Simulation summary

SevenNet-l3i5 (machine-learned potential) run on Au4Bi4O4Se3S (Imm2) finished: E_f = -0.62 eV atom⁻¹
PBEsol+D3(BJ) run on chalcopyrite MgSiP2 (I-42d) finished: E_f = -0.37 eV atom⁻¹
HSE06 run on Lu3CuO6 (P-1) finished: E_f = -2.88 eV atom⁻¹
HSE06 run on Ca3PtAl3Sn2 (P-62m) (remark: doubtful: it includes the strain energy of another functional's geometry) finished: E_f = -0.71 eV atom⁻¹
r²SCAN+rVV10 run on orthorhombic perovskite lead zirconium oxide (Pbam) finished: E_f = -2.77 eV atom⁻¹
rev-vdW-DF2 run on Hf2ZrS4Te2 (C2/m) (remark: doubtful: it includes the strain energy of another functional's geometry) finished: E_f = -1.43 eV atom⁻¹
SCAN run on Ba2Sr2SnS5 (Cm) (remark: doubtful: it includes the strain energy of another functional's geometry) finished: E_f = -2.02 eV atom⁻¹
PET-OMat-S (machine-learned potential) run on GdPd2GaSi2 (Cmmm) finished: E_f = -0.66 eV atom⁻¹
r2SCAN run on BaYAgTe3 (Cmcm) finished: E_f = -1.50 eV atom⁻¹
PBEsol run on Cd3HgS4 (Pm) finished: E_f = -0.51 eV atom⁻¹
r2SCAN run on In2AlGa2As4Sb (Cm) finished: E_f = -0.40 eV atom⁻¹
HSE06 run on Sr2ScBiO6 (R-3) finished: E_f = -2.48 eV atom⁻¹
SOGGA11 run on Rb3Li3ZnCd2S6 (F222) (remark: doubtful: it includes the strain energy of another functional's geometry) finished: E_f = -0.96 eV atom⁻¹
BLYP run on Sr2AgGa (Amm2) (remark: doubtful: it includes the strain energy of another functional's geometry) finished: E_f = -0.46 eV atom⁻¹
HSE06 run on Mg2CuAl (P4mm) (remark: doubtful: it includes the strain energy of another functional's geometry) finished: E_f = -0.06 eV atom⁻¹
BEEF-vdW run on RbSbO2 (C2/c) (remark: doubtful: it includes the strain energy of another functional's geometry) finished: E_f = -1.57 eV atom⁻¹